Calculated properties

cubic cesium scandium indium fluoride (Cs2ScInF6) in Fm-3m, cubic by HSE06 -> computed energy gap 5.0 eV
triclinic Al2Si2O7 in P-1, triclinic by r2SCAN -> net spin moment 0.0 μB/atom
cubic cesium sodium aluminum fluoride (Cs2NaAlF6) in Fm-3m, cubic by r2SCAN -> formation energy from the elements -3.4 eV per atom
orthorhombic samarium manganese nitride (Sm2MnN3) in Immm, orthorhombic by PBE -> cell volume per atom 14 Å3/atom